Calculated properties

ordered Cd0.25Hg0.75Te(11-20) (R3m, no. 160), 6.9-Å-thick slab by PET-OMat-S (machine-learned potential) → surface energy γ 0.14 J/m^2
Sc2Pd3Al(10-10) (P-3m1, no. 164), 3.9-Å-thick slab by r2SCAN+D3(BJ) → surface energy γ 1.85 J/m^2